In-Zn-O in the amorphous phase (In:Zn at. ratio 5:1), In atom (neighbours O at 2.15, 2.23, 2.33, 2.34, 2.51 and 2.56 Å; H at 1.73 Å; nearest metal Zn at 3.29 Å; 1.73 Å from the defect) at an O vacancy with one H 2.8 Å away (charge -1; as H on metal; the missing O was bonded to 3 In; the metals nearest to the vacant site are In at 1.5 Å, In at 1.9 Å, In at 2.3 Å, In at 2.8 Å and In at 3.4 Å)
functional: DFT-r2SCAN
remark: such values missed their lab check, which had only other elements; a learned potential made the glass; metals trap two of the electrons, and in HSE06 such forms are almost never as stable as charge +1
quadrupole coupling C_Q of ¹¹⁵In: -427 MHz
field-gradient asymmetry η: 0.28

amorphous In-Zn oxide (In:Zn = 2:1), In atom (bonded to 6 O; 3.37 Å from the defect) at an O vacancy with one H 3.3 Å away (charge -1; as H on metal; the missing O was bonded to 3 In and 1 Zn; the metals nearest to the vacant site are In at 1.8 Å, In at 1.9 Å, In at 2.0 Å, In at 3.4 Å and In at 3.5 Å)
functional: HSE06 on r2SCAN geometries
remark: such values missed their lab check, which had only other elements; a learned potential made the glass; metals trap two of the electrons, and in HSE06 such forms are almost never as stable as charge +1
quadrupole coupling C_Q of ¹¹⁵In: -202 MHz

amorphous In-Ga oxide (In:Ga = 2:1), In atom (bonded to 5 O; to 6 O without the defect; 2.43 Å from the defect) at an O vacancy holding one H (charge -1; as H on metal; the missing O was bonded to 4 In; nearest metals In at 2.0 Å, In at 2.2 Å, In at 2.4 Å, In at 2.6 Å and Ga at 3.4 Å)
functional: DFT-r2SCAN
remark: such values missed their lab check, which had only other elements; a learned potential made the glass; it may ionize in a larger cell; metals trap two of the electrons, and in HSE06 such forms are almost never as stable as charge +1; includes a lasting rearrangement of the glass
quadrupole coupling C_Q of ¹¹⁵In: 112 MHz
field-gradient asymmetry η: 0.79